{"formula": "the reaction MoO2(CH3)Br* + H* → MoO2Br* + CH4* on Mo(110)", "xc": "harmonic transition-state theory on RPBE//rev-vdW-DF2", "remark": "only an estimate, as no saddle converged", "200 °C forward rate constant per site at unit coverages, log10(k/s⁻¹)": -2.9, "300 °C forward rate constant per site at unit coverages, log10(k/s⁻¹)": 0.1, "400 °C forward rate constant per site at unit coverages, log10(k/s⁻¹)": 2.2, "log10 of the reverse rate coefficient in s⁻¹ per surface site at 300 °C, for unit coverages of the reacting species": -2.6}
{"formula": "reaction Ru(dmpd)* → Ru(CH3C(CH)CHC(CH2)CH3)* + H* on Ru(0001)", "case": "dmpd: 2,4-dimethylpentadienyl", "xc": "harmonic transition-state theory on optB88-vdW//rev-vdW-DF2", "remark": "the same calculation in rev-vdW-DF2 missed its lab check on barriers", "log₁₀ of the forward rate constant k_f (s⁻¹) at 200 °C": 9.3, "log₁₀ of the forward rate constant k_f (s⁻¹) at 300 °C": 10.0, "log₁₀ of the forward rate constant k_f (s⁻¹) at 400 °C": 10.5, "log10 of the reverse rate coefficient in s⁻¹ per surface site at 300 °C, for unit coverages of the reacting species": 6.3}
{"formula": "formation of CH3* and I* from CH3I* on the Mo/N-terminated β-Mo2N(001) slab", "xc": "harmonic transition-state theory on rev-vdW-DF2", "remark": "this method missed its lab check on barriers", "log₁₀ of the forward rate constant k_f (s⁻¹) at 200 °C": 10.8, "log₁₀ of the forward rate constant k_f (s⁻¹) at 300 °C": 11.2, "log₁₀ of the forward rate constant k_f (s⁻¹) at 400 °C": 11.5, "log10 of the reverse rate coefficient in s⁻¹ per surface site at 300 °C, for unit coverages of the reacting species": -5.9, "log10 of the probability of reaction per surface impingement from the gas at 300 °C": 0.0}
{"formula": "SiIN(C(CH3)(NCH3))(CH3)* → Me-amd* + SiI* on the Co/Si-terminated CoSi(100) surface", "case": "Me-amd: N,N'-dimethylacetamidinate", "xc": "harmonic transition-state theory on RPBE//rev-vdW-DF2", "remark": "an adsorbate has partly split; close to its periodic image, so may depend on the cell's size", "log₁₀ of the forward rate constant k_f (s⁻¹) at 200 °C": 9.2, "log₁₀ of the forward rate constant k_f (s⁻¹) at 300 °C": 9.7, "log₁₀ of the forward rate constant k_f (s⁻¹) at 400 °C": 10.1}